Simulation summary

## 4H-SiC (space group P63mc), Au on Si's site, 4H polytype, charge 0, spin 3/2, on the hexagonal site of Si, about C3v symmetry, nucleus: C with 3 Si at 1.85 Å and 1 Au at 2.13 Å, 2.13 Å from the atom with the most spin
r2SCAN on HSE06 geometries results
remark: in a test radical the isotropic part was over 25% off the all-electron value
¹³C isotropic hyperfine parameter a_iso: 22.0 MHz
anisotropic ¹³C HFC A_aniso (A∥ = A_iso + 2A_aniso): 10.6 MHz